DFT results

non-crystalline SiO<sub>2</sub> with 4.1 surface OH groups per square nanometer, reaction O-H* + Ru(EtCp)2 → O-Ru(EtCp)* + EtCpH (Ru(EtCp)2 = bis(ethylcyclopentadienyl)ruthenium) at a full inhibitor layer of (dimethylamino)dimethyl(octyl)silane (bound by SiMe2(nOct)(NMe2) + H* → SiC10H23* + C2H7N; 2.8 per nm²), 1.45 nm² cell, gas at 10 Pa by transition-state theory on optB88-vdW//r2SCAN+rVV10 (remark: not checked against measurements; from a constrained structure, not a true saddle; one patch of a glass that a learned potential made; the final products' energy is unknown; the slab has a lower form; with estimated vibrations) -> log10 of the net rate per site in s⁻¹, ignoring competing reactions (150 °C) -82.3, log10 of the net rate per site in s⁻¹, ignoring competing reactions (250 °C) -65.9, log10 of the net rate per site in s⁻¹, ignoring competing reactions (350 °C) -55.8
non-crystalline HfO<sub>2</sub> with 6.7 surface OH groups per square nanometer, reaction Si3H8 → SiH(SiH3)2* + H*, 1.19 nm² cell, gas at 10 Pa by transition-state theory on ωB97M-V//r2SCAN+rVV10 (remark: r2SCAN+rVV10 missed its lab check on sticking probabilities; one patch of a glass that a learned potential made; the product can fall back, so it assumes a further step that takes 1 s; with estimated vibrations) -> log10 of the net rate per site in s⁻¹, ignoring competing reactions (150 °C) -17.9, log10 of the net rate per site in s⁻¹, ignoring competing reactions (250 °C) -17.4, log10 of the net rate per site in s⁻¹, ignoring competing reactions (350 °C) -17.0, log10 of the net rate per site in s⁻¹, ignoring competing reactions (450 °C) -16.7